{"compound": "a-HfO2 (F coverage: 6.7 nm⁻²)", "system": "HfCl4 adsorbed on a full inhibitor layer of aniline (bound by aniline → aniline*; 3.3 per nm²), less one molecule per cell,, 1.19 nm² cell", "method": "optB88-vdW//r2SCAN+rVV10", "remark": "not checked against measurements; includes a rearrangement of the surface; it binds more strongly between the inhibitors; one patch of a glass that a learned potential made; the slab has a lower form", "adsorption energy of the intact molecule, negative when bound [eV]": -1.26}
{"compound": "bare Cu(111) surface", "system": "reaction [C2H3O2]* + Hf(OiPr)4 → OiPr* + [C2H3O2]Hf(OiPr)3* (Hf(OiPr)4 = tetraisopropoxohafnium) at a full inhibitor layer of acetic acid (bound by AcOH → C2H3O2* + ½ H2; 6.7 per nm²), 1.48 nm² cell", "method": "r2SCAN+rVV10", "remark": "not checked against measurements; a product has no bond to the surface, and might desorb", "reaction energy from the separated reactants to the adsorbed products [eV]": -0.21}
{"compound": "TiN(100) (clean surface)", "system": "reaction C2H5O* → C2H4 + O* + H* at a full inhibitor layer of ethanol (bound by EtOH → C2H5O* + ½ H2; 6.7 per nm²), 1.78 nm² cell", "method": "transition-state theory on rev-vdW-DF2//r2SCAN+rVV10", "remark": "r2SCAN+rVV10 missed its lab check on layers' densities and losses; with estimated vibrations", "log10 of the net turnover frequency in s⁻¹ at 150 °C, neglecting competing reactions": -11.8, "log10 of the net turnover frequency in s⁻¹ at 250 °C, neglecting competing reactions": -7.1, "log10 of the net turnover frequency in s⁻¹ at 350 °C, neglecting competing reactions": -3.9, "log10 of the net turnover frequency in s⁻¹ at 450 °C, neglecting competing reactions": -1.5}
{"compound": "bare TiSi2 (C54) (001)", "system": "MoO2Cl2 adsorbed on a full inhibitor layer of aniline (bound by aniline → C6H6N* + H*; 4.5 per nm²), less one molecule per cell,, 1.57 nm² cell, gas at 10 Pa", "method": "transition-state theory on optB88-vdW//r2SCAN+rVV10", "remark": "not checked against measurements; a ligand has nearly transferred in the adsorbed state; the slab has a lower form; with estimated vibrations", "log10 of the fractional coverage of physisorbed or chemisorbed intact molecules in equilibrium with the gas at 400 °C, not counting reactions": 0.0}
{"compound": "amorphous InGaZnO4 film surface with an areal OH density of 6.9/nm²", "system": "bis(ethylcyclopentadienyl)ruthenium adsorbed on a full inhibitor layer of aniline (bound by aniline + OH* → C6H6N* + H2O; 4.3 per nm²), less one molecule per cell,, 1.16 nm² cell", "method": "transition-state theory on r2SCAN+rVV10", "remark": "not checked against measurements; crowded by its periodic images; one patch of a glass that a learned potential made; the slab has a lower form; with estimated vibrations", "Arrhenius activation energy for molecular desorption (250 °C) [eV]": 0.75, "log10 of the pre-exponential factor for molecular desorption in s⁻¹ at 250 °C": 18.2, "log10 of the molecular desorption rate constant in s⁻¹ at 150 °C": 9.2, "log10 of the molecular desorption rate constant in s⁻¹ at 250 °C": 11.0, "log10 of the molecular desorption rate constant in s⁻¹ at 350 °C": 12.1}
{"compound": "OH- and H-passivated Si(100)-(2×1) with one of each on every dimer and the OH groups lined up on a single side of the row", "system": "reaction O-H* + HfCp(NMe2)3 → O-Hf(NMe2)3* + CpH (HfCp(NMe2)3 = (cyclopentadienyl)tris(dimethylamido)hafnium), 1.18 nm² cell, gas at 10 Pa", "method": "transition-state theory on HSE06-D3(BJ)//r2SCAN+rVV10", "remark": "r2SCAN+rVV10 missed its lab check on sticking probabilities; a higher saddle may lie on the way; a lower path may exist; with estimated vibrations", "log10 of the forward rate constant from the adsorbed state (s⁻¹) at 250 °C": 3.5}
{"compound": "W(110) + (2×1)-O(3-fold hollow) at θ = 1/2", "system": "reaction Ru(tmm)(CO)3 → Ru(tmm)(CO)2* + CO* (Ru(tmm)(CO)3 = tricarbonyl(trimethylenemethane)ruthenium) at a full inhibitor layer of (dimethylamino)trimethylsilane (bound by SiMe3(NMe2) → SiC3H9* + C2H6N*; 1.2 per nm²), less one molecule per cell,, 1.70 nm² cell, gas at 10 Pa", "method": "transition-state theory on rev-vdW-DF2//r2SCAN+rVV10", "remark": "not checked against measurements; from a constrained structure, not a true saddle; other bonds change too; the product can fall back, so it assumes a further step that takes 1 s; the top may be a constrained point on the way into the layer; with estimated vibrations", "log10 of the net turnover frequency in s⁻¹ at 150 °C, neglecting competing reactions": -11.1, "log10 of the net turnover frequency in s⁻¹ at 250 °C, neglecting competing reactions": -11.9, "log10 of the net turnover frequency in s⁻¹ at 350 °C, neglecting competing reactions": -12.5}
{"compound": "amorphous SiO2 with 4.1 OH per nm²", "system": "SiH2I2 adsorbed on a full inhibitor layer of (dimethylamino)trimethylsilane (bound by SiMe3(NMe2) + H* → SiC3H9* + C2H7N; 2.8 per nm²), less one molecule per cell,, 1.45 nm² cell, gas at 10 Pa", "method": "transition-state theory on ωB97M-V//r2SCAN+rVV10", "remark": "not checked against measurements; one patch of a glass that a learned potential made; the slab has a lower form; with estimated vibrations", "log10 of the fractional coverage of physisorbed or chemisorbed intact molecules in equilibrium with the gas at 400 °C, not counting reactions": -9.4}